Calculated properties

With DD-PBE0 on HSE06 geometries, we obtain for a pair made of an arsenic atom occupying a silicon lattice site and a vanadium atom occupying a silicon lattice site in 4H-carborundum (4H polytype, Si(h) and Si(k) sites, q = +1, S = 1/2, symmetry ~Cs) a net spin on all the As atoms of 0.02 electrons, a net spin on all the C atoms of -0.04 electrons, a net spin on all the Si atoms of 0.06 electrons and a net spin on all the V atoms of 0.97 electrons.
Calculations on the silicon-zinc pair (Si(As)–Zn(Ga)) in zinc-blende gallium monoarsenide (No. 216) (defect charge -1, electron spin 1/2, point symmetry close to C_3v) with DD-PBE0 on HSE06 geometries yield a net spin on all the As atoms of 0.42 electrons, a net spin on all the Ga atoms of 0.14 electrons, a net spin on all the Si atoms of 0.32 electrons and a net spin on all the Zn atoms of 0.12 electrons.